Computed values

| Compound | System | Method | Remark | Result |
|---|---|---|---|---|
| Mg_2 on clean rutile TiO₂(110) | most stable structure located, not reacted with the substrate | PBEsol | the same calculation in r2SCAN+rVV10 missed its lab check; depends on the slab's thickness | E_b/n relative to isolated adatoms (positive = attractive) 0.01 eV; dissociation energy for loss of one atom as an isolated adatom 0.03 eV; energy per atom relative to the bulk metal -0.63 eV; binding energy per atom relative to free atoms (positive = bound) 2.35 eV |
| clean InP(110) surface with an adsorbed In_3 cluster | most stable structure located, not reacted with the substrate | PBEsol | the same calculation in r2SCAN+rVV10 missed its lab check; the flat form isn't level | E_b/n relative to isolated adatoms (positive = attractive) 0.27 eV; dissociation energy for loss of one atom as an isolated adatom 0.50 eV; binding energy per atom relative to free atoms (positive = bound) 2.39 eV |
| a 5-atom Sb cluster on β-Si3N4(10-10) with 4.5 NH2 and 4.5 NH per nm² | lowest form found, unreacted with the surface | rev-vdW-DF2 | the same calculation in r2SCAN+rVV10 missed its lab check | E_b/n relative to isolated adatoms (positive = attractive) 1.85 eV; dissociation energy for loss of one atom as an isolated adatom 1.18 eV; binding energy per atom relative to free atoms (positive = bound) 2.42 eV; fragmentation energy into adsorbed clusters of 3 and 2 atoms 1.21 eV |
| 4-atom cobalt cluster on the α-cristobalite SiO₂(101) surface functionalized with 4.9 NH₂ groups per nm² | most stable structure located, not reacted with the substrate | r2SCAN+rVV10 | this method missed its lab check; may include a change of the surface itself; rests on an intact structure that is metastable against reacting with the surface; the surface is metastable, as it has a lower form | E_b/n relative to isolated adatoms (positive = attractive) 0.90 eV; dissociation energy for loss of one atom as an isolated adatom 1.79 eV; binding energy per atom relative to free atoms (positive = bound) 2.43 eV; fragmentation energy into adsorbed clusters of 2 and 2 atoms 2.12 eV |